DFT results

compound, system, theory, remark, mean magnitude of the ²H quadrupolar coupling constant C_Q over the 7 sites whose O is bonded to 1 Ga and 1 Zn [MHz], mean magnitude of the ²H quadrupolar coupling constant C_Q over the 3 sites whose O is bonded to 1 Ga and 2 Zn [MHz], mean magnitude of the ²H quadrupolar coupling constant C_Q over the 5 sites whose O is bonded to 2 In and 1 Zn [MHz], mean magnitude of the ²H quadrupolar coupling constant C_Q over the 11 sites whose O is bonded to 1 In and 1 Ga [MHz], "size of the quadrupole coupling C_Q of ²H (mean over the 5 sites where its O is bonded to 1 In, 1 Ga and 1 Zn) [MHz]", mean magnitude of the ²H quadrupolar coupling constant C_Q over the 3 sites whose O is bonded to 1 In and 1 Zn [MHz]
InGaZnO4 (amorphous), hydroxyl's H at interstitial H (charge -1; with two electrons trapped on metals), LAK on r2SCAN geometries, "such values missed their lab check, which had only other elements; a learned potential made the glass; some sites may ionize in a larger cell; some sites aren't minima in HSE06; most sites include a lasting rearrangement of the glass; most sites are probably less stable than at charge +1", 0.214, 0.257, 0.244, 0.238, 0.226, 0.247